First-principles data

Q: What does r²SCAN give for In3Pu (space group Pm-3m)?
A: The interband imaginary permittivity ε″ at 3 eV is 11 and the interband imaginary permittivity ε″ at 5 eV is 8.5.

Q: What does r²SCAN give for Al8Ga3La3 (space group Immm)?
A: The interband imaginary permittivity ε″ at 3 eV is 18 and the interband imaginary permittivity ε″ at 5 eV is 6.7.

Q: What does r²SCAN+rVV10 give for YInBi (space group I4/mmm)?
A: The interband imaginary permittivity ε″ at 3 eV is 14 and the interband imaginary permittivity ε″ at 5 eV is 6.9.

Task: estimate the r²SCAN result for AgLa8Zn2 (space group C2/m).
Answer: interband imaginary permittivity ε″ at 0.5 eV 98, interband imaginary permittivity ε″ at 0.75 eV 65, interband imaginary permittivity ε″ at 1 eV 51, interband imaginary permittivity ε″ at 1.25 eV 41, interband imaginary permittivity ε″ at 1.5 eV 35 and interband imaginary permittivity ε″ at 2 eV 23